| compound | case | method | remark | ⟨ε^S⟩, static relative permittivity | ε$_{min}$^S (static, smallest principal value) | intermediate principal static dielectric constant (strain-clamped) | largest principal static relative permittivity ε^S |
|---|---|---|---|---|---|---|---|
| tetragonal (P42/nmc) Hf$_{0.5}$Zr$_{0.5}$O$_{2}$ co-doped with Ga on 6.25% and Sc on 6.25% of the cation sites, with compensating vacancies on 3.12% of the O sites | stress-free, Hf$_{14}$Zr$_{14}$Ga$_{2}$Sc$_{2}$O$_{62}$ SQS supercell, one configuration | HSE06 | the same calculation in r2SCAN+rVV10 missed its lab check | 30.3 | 25.6 | 31.7 | 33.6 |